Computed values

Si dangling bond (backed by three O) with Al in place of the Si near the interface of SiO2 on Si0.75Ge0.25(110) strained to Si, d_int = 4.3 Å (in a-SiO₂, from interface #2) by hybrid DFT (HSE06) (remark: one site in one model; a hybrid's energy for a metal is a doubtful reference; not checked against measurements) → passivation reaction energy (negative if exothermic) exchanging atoms with fcc Al and Si (Fermi level at mid-gap of Si0.75Ge0.25) -1.60 eV
amorphous HfO₂/amorphous In₃GaZn₂O₈ heterostructure, O atom (bonded to 1 H at 0.96 Å and 2 Hf at 2.15 to 2.25 Å; bonded to the added H; 1.0 Å into the amorphous HfO2 from the interface) at an O vacancy with added NH (charge +6; 0.7 Å into the amorphous In3GaZn2O8 from the interface) in a stack by HSE06 ΔSCF (remark: atoms' shifts narrowly missed their lab check; one small model of the interface; includes a wider rearrangement of the stack; atoms move off their sites; the passivant doesn't stay bonded at the defect; a lower structure may be missing) → O 1s binding energy shift relative to the average inside the defect-free amorphous HfO₂ 2.33 eV